{"formula": "amorphous gallium zinc oxide with an atomic Ga:Zn ratio of 1:1", "case": "Ga atom (bonded to 4 O; 3.86 Å from the defect) at interstitial H (charge -1; as a hydroxyl; nearest metals Zn at 2.4 Å, Zn at 2.5 Å, Ga at 2.6 Å, Ga at 2.8 Å and Zn at 3.0 Å)", "xc": "r2SCAN", "remark": "not checked against measurements; a learned potential made the glass; metals trap two of the electrons; includes a lasting rearrangement of the glass; without the cell's charged background, about 0.2 eV higher per unit of positive charge; with the core hole its sign may differ", "initial-state Ga 1s core-level binding energy shift relative to the Ga average in the defect-free film [eV]": -0.03, "initial-state contribution to the Ga 1s binding energy shift, referenced to the same atom with no defect present [eV]": -0.26}
{"formula": "amorphous gallium zinc oxide with an atomic Ga:Zn ratio of 2:1", "case": "Ga atom (bonded to 4 O; 3.87 Å from the defect) at interstitial H (charge +1; as a hydroxyl; nearest metals Zn at 2.3 Å, Ga at 2.4 Å, Zn at 2.5 Å, Ga at 2.7 Å and Ga at 3.2 Å)", "xc": "r2SCAN", "remark": "not checked against measurements; a learned potential made the glass; includes a lasting rearrangement of the glass; without the cell's charged background, about 0.2 eV higher per unit of positive charge; with the core hole its sign may differ", "initial-state Ga 1s core-level binding energy shift relative to the Ga average in the defect-free film [eV]": 0.31, "initial-state contribution to the Ga 1s binding energy shift, referenced to the same atom with no defect present [eV]": 0.07}